When the reaction MoH2(EtCp)2* → MoH2(cyclo[C(CH2CH2)CHCHCHCH])(EtCp)* + H* on Mo(110) precovered with 9.1 H per nm² (1.75 nm² cell) is calculated with harmonic transition-state theory on r2SCAN+rVV10//rev-vdW-DF2 (remark: the same calculation in rev-vdW-DF2 missed its lab check on clean surfaces' barriers; an adsorbate's ring lies on the surface, and has nearly left its metal; may be too fast, as any rise to the separated fragments isn't counted), the log10(k1/s⁻¹), forward step, T = 200 °C is 3.2, the log10(k1/s⁻¹), forward step, T = 300 °C is 4.7 and the log10(k1/s⁻¹), forward step, T = 400 °C is 5.8.
We ran DFT-r2SCAN on an In dangling bond (back-bonded to two P and one O) near the Al₂O₃/In-terminated InP(001) interface (0.4 Å into the InP from interface 2, the lower cation-terminated (001) face of InP against Al2O3, total charge 0, reaction: In• + HCl → In-Cl + H) (remark: one path at one site in one model; the released atom ends up bonded, not free; may include a change elsewhere in the stack; not checked against measurements) and found that its forward reaction barrier is 0.20 eV, its reverse activation energy is 1.61 eV and its energy difference between final and initial states, E_f − Ei is -1.42 eV.
When an O atom (neighbours Ga at 1.89 Å (which has 4 O), Zn at 2.01 Å (4 O), Zn at 2.02 Å (4 O), Zn at 2.20 Å (4 O); 2.74 Å from the defect) at an O vacancy holding two H (charge 0; as two H on metals; the missing O was bonded to 1 In, 1 Ga and 2 Zn; nearest metals In at 2.1 Å, Zn at 2.1 Å, Zn at 2.1 Å, Ga at 2.5 Å and Zn at 3.4 Å) in In-Ga-Zn oxide (amorphous, 1:1:2 metal atomic ratio) is calculated with r2SCAN ΔSCF (remark: not checked against measurements; a learned potential made the glass), the O 1s XPS binding energy shift vs. the mean over O atoms in the defect-free film is 0.18 eV.
When an O atom (bonded to 4 In; 3.10 Å from the defect) at an O vacancy (charge +2; the missing O was bonded to 3 In; nearest metals In at 2.2 Å, In at 2.3 Å, In at 2.4 Å, In at 3.1 Å and In at 3.2 Å) in a-In₂O₃ is calculated with DFT-r2SCAN (remark: such values missed their lab check; a learned potential made the glass), the nuclear quadrupole coupling constant C_Q of ¹⁷O is -2.55 MHz and the EFG asymmetry parameter η is 0.12.
When Al(CH₃)₃(ads) → Al(CH₃)₂(ads) + CH₃(ads) on NiAl(100) with Al termination is calculated with RPBE//rev-vdW-DF2 (remark: this method puts whole depositions too far uphill), the ΔE_rxn (species adsorbed separately) is -0.96 eV.
When the etch step (*Ge)2(*GeI)GeI + I(g) → (*Ge)2GeI2 + *GeI• (I• breaking the Ge-Ge dimer bond) on Ge(100)-(2×1):I with one I on each dimer atom (1.28 nm² cell) is calculated with rev-vdW-DF2//r2SCAN+rVV10 (remark: r2SCAN+rVV10 missed its lab check on barriers; a barrierless path may exist; its electronic state is in doubt; semilocal DFT tends to lower or remove radicals' barriers; without the halogen atom's spin-orbit coupling), the transition state energy with respect to the separated reactants is -0.26 eV.
We ran rev-vdW-DF2//r2SCAN+rVV10 on the reaction Al-O-H* + GaMe3 → Al-O-GaMe2* + CH4 (next cycle's ligand exchange; following O-H* + AlMe3 → O-AlMe2* + CH4 and then O-AlMe2* + H2O → O-AlMe(OH)* + CH4 and then O-AlMe(OH)* + H2O → O-Al(OH)2* + CH4; the grafted Al is bonded to one O and one OH of the surface) on α-cristobalite SiO2(101) with 4.9 single silanols per nm² (1.63 nm² cell) (remark: r2SCAN+rVV10 missed its lab check on barriers; the reference surface relaxed to a lower form; the starting fragment isn't quite the equation's) and found that its Ea (from the adsorbed state) is 0.43 eV, its TS energy relative to isolated reactants is -0.48 eV and its Ea,rev (from adsorbed products) is 1.58 eV.
When polar orthorhombic (Pca21) HfO2 with Ca on 6.25% of the cation sites and compensating vacancies on 3.12% of the O sites ((111) film at +2% biaxial strain, one quasi-random Hf30Ca2O62 cell, uniform polarization reversal with the polar and spacer layers swapping roles) is calculated with DFT-r2SCAN (remark: not checked against measurements), the polarization switching barrier is 40.0 meV per formula unit, the energy of the switched state relative to the initial state, with the dopant sites unchanged is 27.1 meV per formula unit and the c-axis spontaneous polarization, half the polarization change on switching is 36.6 μC/cm².
When the reaction 2 Ni(acac)2(g) + 7/2 [AlCl3]2(g) + 13/2 H2(g) → Ni2Al3(s) + 4 Al(acac)Cl2(g) + 13 HCl(g) (acac: acetylacetonate) is calculated with ωB97M(2) with measured sublimation enthalpies and rev-vdW-DF2's formation energy of the solid (remark: the same calculation in ωB97M-V missed its lab check), the enthalpy of reaction at 298 K is 5.57 eV.
When interstitial O near the interface of Al2O3 on GaN(0001) (3.2 Å into the GaN from interface 1, the Ga face, (0001), of GaN against Al2O3, bonded to 4 Ga at charge +2, bonded to 2 Ga + 1 N at charge 0) is calculated with HISS (remark: one site in one model; a metastable level in HSE06; includes a wider rearrangement of the stack; the defect moves or rebonds away from this site; the same calculation in HSE06 missed its lab check), the (+2/+1) charge transition level above the VBM of GaN is 1.66 eV and the (+1/0) charge transition level above the VBM of GaN is 1.47 eV.
We ran DD-RSH-CAM on the Sc(Be) defect in wurtzite beryllium oxide (remark: less sure for a partly filled d or f shell; the host's gap may be too wide; this method missed its lab check) and found that its ε(+/0) − Ev is 8.25 eV, its Ec − ε(+/0) is 3.42 eV, its ε(0/2-) − Ev is 10.10 eV, its Ec − ε(0/2-) is 1.56 eV, its ε(2-/3-) − Ev is 10.33 eV and its Ec − ε(2-/3-) is 1.34 eV.
When the aqueous cleavage of the B-O bond of B(OH)F-OSi(OH)3 (a cluster model of borosilicate glass) by F⁻ with NH4⁺ (3 further explicit waters, etchant at 1 mol/L, its parts already together, associative path) is calculated with ωB97M-V/SMD//B3LYP-D4 (remark: this method missed its lab check; rough, as its top isn't a saddle), the gas-phase ΔEel part of the activation Gibbs energy at 25 °C is 66.3 kJ/mol, the continuum solvation term of the activation Gibbs energy ΔG‡ at 25 °C is 27.6 kJ/mol, the ZPE contribution to ΔG‡ at 25 °C is -8.4 kJ/mol, the thermal enthalpy component of the free energy barrier at 25 °C is 1.5 kJ/mol and the −TΔS‡ at 25 °C is -6.9 kJ/mol.
We ran DFT-PBEsol on zinc as a solute on the (100) face of Cu (copper) (Fm3̄m) (unreconstructed, with the step along [011], on the vicinal (9 -1 1) surface with terraces 11.4 Å wide, one Zn per 7.6 Å of step, with Zn attached to the step as an adatom) and found that its height relative to the unrelaxed step edge is -0.07 angstrom, its in-plane offset Δx from the unrelaxed step edge in the step-down direction is 2.46 angstrom and its shortest Zn-Cu interatomic distance is 2.44 angstrom.
We ran r2SCAN ΔSCF on r2SCAN+rVV10 geometries on a surface Ti atom (bonded to 5 N, and to B of the adsorbate; level with the adsorbate-free surface's top heavy atom) beside the adsorbed product of the step B2H6 → H* + B2H5* (B2H6 dissociates at its B-H bond) on clean (100) surface of TiN (coverage 0.86 per nm²) (remark: its lab check passed, but had no case like this; its calibration, in a metal, may not carry over; the product may have lower forms) and found that its EB(Ti 2p3/2) (EF = 0, calibrated to one experimental line) is 454.89 eV.
We ran HSE06 on r2SCAN geometries on a Ga atom (bonded to 4 O; 3.82 Å from the defect) at interstitial H (charge -1; as H on metal; nearest metals In at 1.9 Å, In at 2.0 Å, In at 2.3 Å, Ga at 3.2 Å and In at 3.3 Å) in amorphous In-Ga oxide (In:Ga = 2:1) (remark: such values missed their lab check; a learned potential made the glass; usually not the lowest form at this charge) and found that its C_Q (e²qQ/h) of ⁷¹Ga is 13.1 MHz.
When PtSe₂ under ZrSSe (Se-Zr-S from the bottom), AbC CaB-stacked bilayer (sites lettered from the bottom, anions in capitals, strained to a common lattice) is calculated with r2SCAN+rVV10 (remark: not checked against measurements), the total energy relative to the AbC AbC-stacked bilayer is 92.99 meV per unit cell, the distance from the top atomic plane of the lower layer to the bottom atomic plane of the upper layer is 3.741 angstrom and the out-of-plane potential difference (top minus bottom, in vacuum) is -53.2 mV.
When the Ce(Zn) defect in zincite (zinc oxide) (charge +2, no free-carrier scattering, 1e20 defects/cm³, averaged over directions) is calculated with PBEsol (partly with r2SCAN force constants) + T-matrix and Boltzmann transport (remark: the same calculation in r2SCAN missed its lab check on dopants that give free carriers; the defect's scattering is probably a little low), the phonon thermal conductivity at 300 K with defect-induced force-constant changes but no mass difference is 24.8 W/(m K).
When the V(Ga)-In(Ga) associate in monoclinic gallium oxide (charge -2, spin 1/2, on the Ga site with 4 O at a mean 1.84 Å and the Ga site with 6 O at a mean 2.00 Å, about Cs symmetry, nucleus: Ga with 6 O at 1.91 to 2.11 Å, 1.97 Å from the atom with the most spin, mean of 2 alike) is calculated with DFT-HSE06 (remark: the isotropic part lacks core polarization), the isotropic hyperfine parameter a(⁶⁹Ga) is -85.1 MHz and the b(⁶⁹Ga) (axial hf term, A∥ = a + 2b) is -0.67 MHz.
We ran HSE06 on r2SCAN geometries on a Zn atom (bonded to 4 O at 1.93 to 2.16 Å) (the lower in coupling of 2 such) in amorphous In-Ga-Zn oxide (In:Ga:Zn = 2:1:3) (defect-free, quenched sample 6) (remark: such values missed their lab check; a learned potential made the glass) and found that its ⁶⁷Zn quadrupole coupling C_Q (eQV_zz/h) is -19.9 MHz.
When the Nb(C) defect in C (carbon) (Fd3̄m) (charge -1, spin 1, about Td symmetry, nucleus: C with 3 C at 1.49 Å and 1 Nb at 1.90 Å, 1.9 Å from the atom with the most spin, mean of 4 alike) is calculated with PBEsol on HSE06 geometries, the A_iso(¹³C) is -8.75 MHz, the ¹³C anisotropic hyperfine parameter b (A∥ = a + 2b) is 0.37 MHz and the net spin within the atom's Voronoi cell is 0.052 electrons.
When gaseous CF3CF2CHF2 (name: 1,1,1,2,2,3,3-heptafluoropropane) is calculated with binary-encounter-Bethe (BEB) theory on G0W0 levels//ωB97X-D3(BJ) (remark: not checked against measurements), the 15 eV total electron ionisation (EI) cross-section is 0.0579 Å², the 20 eV total electron ionisation (EI) cross-section is 1.18 Å², the 30 eV total electron ionisation (EI) cross-section is 4.88 Å², the 50 eV total electron ionisation (EI) cross-section is 9.41 Å², the 70 eV total electron ionisation (EI) cross-section is 11.5 Å² and the 100 eV total electron ionisation (EI) cross-section is 12.5 Å².
When the reactant complex (RC) for the ligand-exchange reaction GaH₂F + BH₃ → GaH₃ + BH₂F in the gas phase (singlet) is calculated with ωB97M-V//ωB97X-D3(BJ) (remark: not checked against measurements), the H_rel (298 K, separated reactants as zero) is -119.9 kJ/mol.
We ran HSE06 ΔSCF on r2SCAN+rVV10 geometries on an F atom (in C5HF6O2; bonded to C; one of 6 alike) of reacted hexafluoroacetylacetone (enol) (split into C5HF6O2 (on N and Si) and H (on N)) on bare (0001)-oriented β-Si₃N₄ surface (coverage 0.67 per nm²) (remark: not checked against measurements; the surface is metastable, as it has a lower form; other products may be lower) and found that its F 1s binding energy shift with respect to F bonded to C in Hhfac vapor, average of 6 like atoms is -1.46 eV.
When an O vacancy plus added NH near the interface between amorphous HfO₂ and the amorphous In₂O₃ beneath it (5.4 Å into the amorphous HfO2 from interface 1) is calculated with DFT-r2SCAN (remark: one site in one model; a nearby site is lower; a lower state of another sort isn't counted; a lower structure may be missing; the passivant doesn't stay bonded at the defect; the defect moves or rebonds away from this site; includes a wider rearrangement of the stack; not checked against measurements), the binding energy (positive if bound) relative to a free NH radical, charge +2 before and after is 2.81 eV.